Computed values

## amorphous SiO2 with 4.1 OH/nm², reaction O-H* + MoOF4 → O-MoOF3* + HF at a full inhibitor layer of acetic acid (bound by AcOH + OH* → C2H3O2* + H2O; 3.4 per nm²), less one molecule per cell,, 1.45 nm² cell
r2SCAN+rVV10 results
remark: not checked against measurements; one patch of a glass that a learned potential made; the slab has a lower form
transition-state energy (relative to the separated reactants): 0.04 eV
activation barrier (from the adsorbed state): 1.13 eV
shift of the transition-state energy by the inhibitor (inhibited less uninhibited surface, each at its best site): 0.63 eV
reaction energy (from the separated reactants to the adsorbed products): -0.80 eV
reaction energy (from the separated reactants to the separated products): 0.00 eV

## a free-standing (001) film of 6 cation layers cut from polar orthorhombic (Pca21) HfO2, polar axis c, with 3 H2O taken up on each face and 1 × (H⁺ taken off on the positive face and H⁺ added on the negative face) per 26 Å² cell
HSE06 on r2SCAN+rVV10 geometries results
remark: this method missed its lab check; some molecules are loosely bound and turn easily; sensitive to the arrangement of H; the k-mesh can miss a band edge
ionisation energy (from the bulk band edge, polarization's positive face): 7.20 eV
ionisation energy (from the bulk band edge, polarization's negative face): 5.96 eV

## H at the (11-23)[1-100] symmetric tilt grain boundary in hcp Ru, one solute atom per 0.83 nm²
PBEsol results
remark: the same calculation in r2SCAN missed its lab check
segregation energy from an interstitial site in bulk Ru (negative if bound) (most stable site): -0.25 eV

## InGaZnO4 in the amorphous phase, O atom (of a hydroxyl; neighbours Zn at 1.98 Å (which has 5 O), Zn at 2.14 Å (5 O), In at 2.36 Å (6 O); H at 0.967 Å; 0.97 Å from the defect) at interstitial H (charge -1; as a hydroxyl; nearest metals Zn at 2.5 Å, Zn at 2.5 Å, Ga at 2.7 Å, In at 2.9 Å and Ga at 3.0 Å)
HSE06 ΔSCF on r2SCAN geometries results
remark: a learned potential made the glass; it may ionize in a larger cell; metals trap two of the electrons, and in HSE06 such forms are almost never as stable as charge +1; without the cell's charged background, about 0.2 eV higher per unit of positive charge
core-level O 1s binding-energy shift (relative to its element's mean in the defect-free film): 1.05 eV

## OH-covered Cu2O(100) (5.6 bridging OH per nm²), a model for native Cu oxide, reaction [C4H12NSi]* + Ru(tmm)(CO)3 → [C4H12NSi]Ru(tmm)(CO)2* + CO (Ru(tmm)(CO)3 = tricarbonyl(trimethylenemethane)ruthenium) at a full inhibitor layer of bis(dimethylamino)dimethylsilane (bound by SiMe2(NMe2)2 + H* → SiC4H12N* + C2H7N; 1.4 per nm²), less one molecule per cell,, 1.43 nm² cell
HSE06-D3(BJ)//r2SCAN+rVV10 results
remark: not checked against measurements
reaction energy (from the separated reactants to the adsorbed products): 0.60 eV
reaction energy (from the separated reactants to the separated products): 0.85 eV

## gas-phase oxidative addition of HI to PtCl2(CO)2 to form PtHCl2I(CO)2
ωB97M-V//ωB97X-D3(BJ) results
remark: this method missed its lab check on transition metals' reaction enthalpies
reaction enthalpy at 298 K: 70.7 kJ/mol
Gibbs energy of reaction at 100 °C and 1 bar: 122.5 kJ/mol
Gibbs energy of reaction at 200 °C and 1 bar: 137.1 kJ/mol
Gibbs energy of reaction at 300 °C and 1 bar: 151.7 kJ/mol
Gibbs energy of reaction at 400 °C and 1 bar: 166.2 kJ/mol

## As substituting for Si at the Σ5 (210)[001] symmetric tilt grain boundary in diamond-cubic Si, substituting on the most compressed Si site, charge +1, one solute atom per 0.99 nm²
r²SCAN results
remark: not checked against measurements; no finite-size charge correction
segregation energy from a substitutional site in bulk Si (negative if bound): -0.06 eV

## fluorine incorporated in place of oxygen in an amorphous oxide of In, Ga and Zn in the atomic ratio 2:1:1, at an O site originally bonded to Zn at 1.98 Å, In at 2.07 Å, In at 2.15 Å, In at 2.28 Å
HSE06 (relaxed in HSE06) results
remark: a learned potential made the glass; not checked against measurements; one site in one model
transition level below conduction band (+1/-1): -0.47 eV

## CHCHCHCHC* dissociation into CHCHCHC* and CH* on Ir(111)
rev-vdW-DF2 results
C-C distance in the transition state (breaking bond): 1.88 Å
magnitude of the transition state's imaginary frequency (rigid slab): 410 cm-1
net Bader charge on the adsorbate in the transition state: -0.63 e
zero-point correction to the forward barrier: -0.09 eV

## initially bare bixbyite In2O3(111), after adsorbing 5.1 HCl per nm², 1.78 nm² cell
HSE06//r2SCAN+rVV10 results
remark: a rebuilt layer, which a real surface needn't reach
shift of the vacuum level from the unmodified surface (against the potential deep in the slab): 0.63 eV

## Nb-doped Σ5 (310)[001] symmetric tilt grain boundary of bcc Mo, substituting for Mo 2.1 Å from the boundary plane, one solute atom per 0.78 nm²
r²SCAN results
remark: this method missed its lab check
segregation energy from a substitutional site in bulk Mo (negative if bound): 0.09 eV

## gaseous Sr(NEtMe)2
PBE0-D3(BJ) results
dipole moment: 5.26 D
HOMO energy: -4.59 eV
calculated HOMO-LUMO gap: 3.30 eV
zero-point energy: 565.5 kJ/mol
standard entropy at 298 K: 486 J/(mol K)
harmonic wavenumber of the strongest infrared band: 2878 cm-1